LDA on PBEsol geometries gives a random distribution of interstitial hydrogen in AlRh (space group Pm-3m) (concentration of 6.1 per 100 host sites) a density of states at the Fermi level of 0.37 states/(eV atom).
r2SCAN on PBEsol geometries gives random vacancies on the Ni sublattice of Ni2Si (space group Pnma) (Ni-site fraction 5%, overall site fraction 3.1/100) a density of states at the Fermi level of 0.44 states/(eV atom).
r2SCAN on PBEsol geometries gives randomly placed P atoms on W sites in W (space group Im-3m) (3.0 per 100 lattice sites) a density of states at the Fermi level of 0.40 states/(eV atom).
LDA on PBEsol geometries gives random substitution of silicon by boron in Si2W (space group I4/mmm) (Si-site fraction 5%, overall site fraction 3.2/100) a density of states at the Fermi level of 0.17 states/(eV atom).
PBEsol on rescaled r2SCAN geometries gives a freestanding 1.89 nm thick membrane with (111) surface orientation, made of Al3Sc (space group Pm-3m) (8 atomic layers thick, top surface covered by an ordered oxygen overlayer at 3.5 atoms nm⁻²) a density of states at the Fermi level (per atom of the conductor) of 0.344 states/(eV atom).
r²SCAN gives a freestanding 1.21 nm thick membrane with (110) surface orientation, made of Rh (space group Fm-3m) (9-layer slab) (remark: magnetic here, unlike the bulk, perhaps spuriously; functionals differ widely on its moments) a density of states at the Fermi level of 1.30 states/(eV atom).
PBEsol on rescaled r2SCAN geometries predicts that a suspended 1.19 nm diameter [100]-oriented nanowire of NiSi (space group Pnma) (Ni24Si24 per period, 48 atoms in total) has a density of states at the Fermi level of 0.453 states/(eV atom).
LDA on PBEsol geometries predicts that randomly placed O atoms on N sites in TaN (space group P-6m2) (2.9 per 100 lattice sites, or 6% of the N sites) has a density of states at the Fermi level of 0.065 states/(eV atom).
RPBE on rescaled r2SCAN geometries predicts that a freestanding 0.56 nm thick membrane with (10-10) surface orientation, made of MoP (space group P-6m2) (P-terminated upper face, dissimilar lower face, 4 atomic layers) has a density of states at the Fermi level of 0.536 states/(eV atom).
PBEsol on rescaled r2SCAN geometries gives a freestanding 1.05 nm thick membrane with (110) surface orientation, made of AlRu (space group Pm-3m) (5 atomic layers thick, top surface covered by an ordered oxygen overlayer at 7.9 atoms nm⁻²) (remark: functionals differ widely on its moments) a density of states at the Fermi level (per atom of the conductor) of 1.06 states/(eV atom).
LDA on PBEsol geometries predicts that a random distribution of interstitial carbon in Mo (space group Im-3m) (concentration of 6.0 per 100 host sites) has a density of states at the Fermi level of 0.68 states/(eV atom).
LDA on PBEsol geometries gives randomly placed Si vacancies in TiSi (space group Pnma) (3.1 per 100 lattice sites, or 6% of the Si sites) a density of states at the Fermi level of 0.56 states/(eV atom).